Calculated properties

| compound | case | theory | remark | result |
|---|---|---|---|---|
| α-cristobalite SiO2(101) with 4.9 OCH3 per nm² | etch step (*O)3Si(OCH3) + HF(g) + HF(g) → (*O)3SiF + CH3OH(g) + HF(g) (HF replacing OCH3, with a second HF as the proton's relay), 1.63 nm² cell | rev-vdW-DF2//r2SCAN+rVV10 | r2SCAN+rVV10 missed its lab check on barriers | E_a (from the adsorbed state) 0.91 eV; ΔE‡ measured from the separated reactants -0.06 eV; E_a,rev (from adsorbed products) 1.27 eV; effective activation energy E_a,eff (largest rise from any state to any subsequent state, desorption included) 1.08 eV |
| Si(111), with one OH on each top Si atom | reaction O-H* + SiH3(NiPr2) → O-SiH3* + HNiPr2 (first ligand exchange), 1.15 nm² cell | RPBE//r2SCAN+rVV10 | r2SCAN+rVV10 missed its lab check on barriers | activation energy E_a measured from the adsorbed state 0.60 eV; E(TS) − E(separated reactants) 1.06 eV; activation barrier for the reverse reaction, starting from the adsorbed products 1.33 eV; overall ΔE‡ including the desorption step (greatest rise from any state to any that follows it) 1.06 eV |
| NH2/NH-terminated a-Si3N4 (4.3 NH2 nm⁻², 4.3 NH nm⁻²) | etch step (*N)Si(OH)3 + H2O(g) + H2O(g) → *NH + H2O(g) + Si(OH)4(g) (H2O breaking the last Si-N back bond, with a second H2O as the proton's relay; once the site has reacted with 2 H2O), at the Si that starts bonded to O at 1.63, O at 1.64, O at 1.64 and N at 1.71 Å, whose 1.71 Å bond breaks, 1.16 nm² cell | HSE06-D3(BJ)//r2SCAN+rVV10 | r2SCAN+rVV10 missed its lab check on barriers; its edge-sharing tetrahedra may be unusually reactive; one patch of a glass that a learned potential made; one site of one small amorphous model; the surface is metastable, as it has a lower form | E_a (from the adsorbed state) 1.86 eV; ΔE‡ measured from the separated reactants 0.66 eV; E_a,rev (from adsorbed products) 1.74 eV; effective activation energy E_a,eff (largest rise from any state to any subsequent state, desorption included) 1.87 eV |
| Ge(111) with one F bonded to every outermost Ge atom | etch step (*Ge)3GeF + H2O(g) → (*Ge)3Ge(OH) + HF(g) (H2O replacing F), 1.25 nm² cell | rev-vdW-DF2//r2SCAN+rVV10 | r2SCAN+rVV10 missed its lab check on barriers | E_a from the adsorbed state 0.54 eV; energy of the TS referenced to the separated reactants 0.08 eV; reverse activation barrier relative to the adsorbed products 0.34 eV; E_a,overall (largest rise from any state to a later one, incl. desorption) 0.59 eV |